DFT results

Ti4Ru5Sn (P4/mmm) was studied in r²SCAN, where its heat of formation equals -0.71 eV per atom.

Within r²SCAN, Rb3NaBe2F8 (P-3m1) is found to have an occupation n_4p per Rb atom of 5.9, a Rb 4p-band center vs. VBM (occupied states) of -6.79 eV, an occupation n_2p per F atom of 5.7 and a F 2p-band center vs. VBM (occupied states) of -1.27 eV.

Ba5Zn5In (P-6m2) was studied in r²SCAN, where its heat of formation equals -0.28 eV per atom.

Sm2SCl4 (C2/c) was studied in GW (G₀W₀@r2SCAN) (remark: 4f levels left out), where its calculated Eg^dir equals 5.65 eV, its quasiparticle residue at the top of the valence band equals 0.78 and its renormalisation factor Z at the conduction-band minimum equals 0.82.

Within r²SCAN, TaVCo2Ge2 (Pm) is found to have a hole effective mass at 7° from the a axis of 1.2 mₑ, an effective hole mass parallel to b of 1.5 mₑ and a hole effective mass mh* at 7° from the (001) normal of 1.6 mₑ.

Within r²SCAN, Rb2CdNpO6 (Fm-3m) is found to have a heat of formation of -2.04 eV per atom.

Within r²SCAN, Hf3Cr2Ga6 (Pmmn) (remark: metallic, and in good metals electrons carry most of the heat) is found to have a B/G ratio of 1.53, a longitudinal speed of sound of 4.67 km s⁻¹, a shear-wave speed cs of 2.76 km s⁻¹, an average sound speed v_avg of 3.06 km s⁻¹, a Debye temperature TD of 356 K and a κL,min of 0.87 W/mK.

Within r2SCAN+U+rVV10, Rb3Mn2Cl7 (I4/mmm) is found to have an E(VB) − E(VB−1) in the spin channel of the valence-band maximum of 0.00 eV.

La5MgCu4 (P4/mmm) was studied in r²SCAN, where its free-carrier plasma frequency equals 4.26 eV, its rms Fermi velocity ⟨v_F²⟩^(1/2) equals 4.58 ×10⁵ m/s, its interconnect figure of merit ρλ equals 13.6 ×10⁻¹⁶ Ω m², its lowest Drude plasma frequency equals 3.65 eV, its largest intraband plasma frequency equals 4.53 eV and its product of bulk resistivity and mean free path (ρ0λ) along the optimal axis equals 11.9 ×10⁻¹⁶ Ω m².

Sr3InCrO6 (R-3c) was studied in r2SCAN+U shifted to the HSE06 gap, where its n(0) equals 1.96, its ε_inf equals 3.84, its real part of the complex refractive index at 589 nm equals 2.00, its birefringence Δn at long wavelengths equals 0.097, its birefringence (λ = 589 nm) equals 0.109 and its V-number equals 33.

Ti5CrGa2 (P-4m2) was studied in r²SCAN, where its highest spin moment in any atom-centred sphere equals 2.71 μ_B.

KPr(SO4)2 (P-1) was studied in r²SCAN, where its elastic modulus c24 equals -8.8 GPa, its elastic modulus c25 equals -2.2 GPa, its elastic modulus c26 equals 6.8 GPa, its elastic modulus c34 equals -8.4 GPa, its elastic modulus c35 equals -4.3 GPa and its elastic modulus c36 equals -2.8 GPa.

Within r²SCAN, MnAu8Ga2 (C2/m) is found to have a dNN(Au–Ga) of 2.65 angstrom and a dNN(Mn–Au) of 2.76 angstrom.

Within r²SCAN, LaPd4Au (F-43m) is found to have a cell volume per atom of 18.3 A^3/atom.

Ta2Fe5SiB2 (P4/mbm) was studied in r²SCAN, where its DOS at EF with SOC equals 0.30 per eV per atom and its cohesive energy per atom with spin-orbit coupling (SOC) equals 5.86 eV per atom.

Within r²SCAN, Hf2Mn3Si (C2/m) is found to have an average Bader volume of Hf of 14.7 Å³, an average Bader volume of Mn of 14.5 Å³ and an average Bader volume of Si of 17.5 Å³.

Sc3Au4Al7 (C2/m) was studied in r²SCAN, where its ρλ along the worst axis equals 43.3 ×10⁻¹⁶ Ω m².

Within r²SCAN, Zr3Al5 (I4/mmm) is found to have a DOS at the Fermi level of 0.42 per eV per atom.

Within r2SCAN+rVV10, Ba3Pd4Bi2As2 (P-3m1) is found to have an imaginary part of the interband dielectric function at 0.5 eV of 15, an imaginary part of the interband dielectric function at 0.75 eV of 27, an imaginary part of the interband dielectric function at 1 eV of 19, an imaginary part of the interband dielectric function at 1.25 eV of 8.5, an imaginary part of the interband dielectric function at 1.5 eV of 9.9 and an imaginary part of the interband dielectric function at 2 eV of 9.3.

AgGa5Te8 (P-42m) was studied in HSE, where its calculated Eg^dir equals 1.08 eV, its calculated E_gap with SO coupling equals 0.83 eV and its calculated smallest same-k valence-to-conduction gap with SOC equals 0.89 eV.

Within r²SCAN, AgAlSi2O6 (C2/c) is found to have a splitting of the top two valence bands of 0.32 eV.

C7H7ClO4 (P-1) was studied in r2SCAN+rVV10, where its dNN(H–O) equals 0.97 angstrom, its dNN(C–H) equals 1.08 angstrom, its dNN(C–O) equals 1.25 angstrom, its NN C–C separation equals 1.38 angstrom and its dNN(C–Cl) equals 1.74 angstrom.

Ca3In2Ge3 (Cmcm) was studied in r²SCAN, where its Vzz(In) equals 3.88 ×10²¹ V/m², its quadrupole asymmetry parameter for indium equals 0.57, its In quadrupolar coupling constant CQ (absolute value) equals 72.4 MHz and its frequency of the uppermost In NQR line equals 11.7 MHz.

Within r²SCAN, TmMn6Ge6 (P6/mmm) is found to have a R(450 nm) of 46 %, a R(550 nm) of 49 %, a R(633 nm) of 55 % and a R(650 nm) of 54 %.

V4GaSnN2 (P-6m2) was studied in r²SCAN, where its Vzz(N) equals -0.24 ×10²¹ V/m², its quadrupole asymmetry parameter for nitrogen equals 0.00, its N quadrupolar coupling constant CQ (absolute value) equals 0.121 MHz and its frequency of the uppermost N NQR line equals 0.091 MHz.

Sn-119 Moessbauer spectrometry of ZnSn2Br6 (C2/c) was studied in r2SCAN+rVV10, where its Sn Mössbauer isomer shift with respect to CaSnO3 or SnO2 equals 3.82 mm/s, its nuclear quadrupole splitting of Sn equals 0.73 mm/s, its Vzz(Sn) equals -8.80 ×10²¹ V/m² and its quadrupole asymmetry parameter for tin equals 0.15.

Y3Ge6N11 (P4bm) was studied in HSE, where its calculated bandgap energy equals 4.04 eV.

Sc2Mg3Zr (P4/mmm) was studied in r²SCAN, where its net magnetic moment μ equals 0.04 μ_B/atom.

Within r²SCAN, TiGaAl2 (I4/mmm) is found to have a Ti 3d partial density of states at the Fermi level per eV per Ti atom of 0.95, a Ga 4s partial density of states at the Fermi level per eV per Ga atom of 0.026, a Ga 4p partial density of states at the Fermi level per eV per Ga atom of 0.11 and an Al 3p partial density of states at the Fermi level per eV per Al atom of 0.15.

Within r²SCAN, SrAgAl (Pnma) is found to have a Vzz(Al) of -1.49 ×10²¹ V/m², a quadrupole asymmetry parameter for aluminum of 0.03, an Al quadrupolar coupling constant CQ (absolute value) of 5.29 MHz and a frequency of the uppermost Al NQR line of 1.59 MHz.

Within r2SCAN+U shifted to the HSE06 gap, Sr2YMoO6 (P21/c) is found to have a n(0) of 2.18, an ε_inf of 4.74, a real part of the complex refractive index at 589 nm of 1.71, a birefringence Δn at long wavelengths of 0.040, a birefringence (λ = 589 nm) of 0.491 and a photon energy at which the direct absorption coefficient reaches 1 μm⁻¹ of 1.81 eV.

Within r²SCAN, Ta3Ru4Ge (Pmmm) is found to have a real relative permittivity (n² − k²) at 633 nm of 17 and an Im(ε) at 633 nm of 25.